Computed values

RPBE//rev-vdW-DF2 gives H₂ adsorbed on Si-terminated Mo₃Si(110) precovered with 8.9 Cl per nm² (1.35 nm² cell) (remark: the same calculation in rev-vdW-DF2 missed its lab check on clean surfaces; it binds differently on the clean surface) a change in adsorption energy relative to the clean surface (positive = weaker binding) of 0.17 eV.
RPBE//rev-vdW-DF2 predicts that HF adsorbed on Rh(111) with an F precoverage of 9.9 nm⁻² (1.01 nm² cell) (remark: the same calculation in rev-vdW-DF2 missed its lab check on clean surfaces; an adsorbed state may be short-lived; it binds differently on the clean surface) has a change in adsorption energy relative to the clean surface (positive = weaker binding) of -0.17 eV.
RPBE//rev-vdW-DF2 gives RuCl₂(CO)₃* on CO-precovered Ru(0001), 7.9 CO nm⁻² (1.02 nm² cell) (remark: the same calculation in rev-vdW-DF2 missed its lab check on clean surfaces; an adsorbed state may be short-lived; it may split as it lands) a change in adsorption energy relative to the clean surface (positive = weaker binding) of 4.00 eV.
rev-vdW-DF2 gives Ni(CH₂CHCH₂)₂ on Al/Ni-terminated NiAl(110) at an initial Al adatom coverage of 12.8 × 10¹⁴ cm⁻² (0.94 nm² cell) (remark: this method missed its lab check on clean surfaces; the surface itself rearranges; it binds differently on the clean surface) a change in adsorption energy relative to the clean surface (positive = weaker binding) of -1.03 eV.
r²SCAN+rVV10//rev-vdW-DF2 gives Mo(N(CH3)2)4 adsorbed on Mo(321) precovered with 10.8 H per nm² (1.67 nm² cell) (remark: the same calculation in rev-vdW-DF2 missed its lab check on clean surfaces; an adsorbed state may be short-lived) a change in adsorption energy relative to the clean surface (positive = weaker binding) of 1.49 eV.
RPBE//rev-vdW-DF2 predicts that chd adsorbed on Ir(111) precovered with 1.9 hfac per nm² (1.61 nm² cell, chd: 1,3-cyclohexadiene, hfac: hexafluoroacetylacetonate) (remark: the same calculation in rev-vdW-DF2 missed its lab check on clean surfaces; the clean surface's cell may differ in width) has a change in adsorption energy relative to the clean surface (positive = weaker binding) of 0.72 eV.